Computed values

Crystal	Theory	Remark	Segregation energy relative to the most stable site in bulk Ir (negative = favourable) [eV]
diffusion of Co along the fcc Ir Σ5 (310)[001] symmetric tilt GB	PBEsol	the same calculation in r2SCAN missed its lab check	-0.17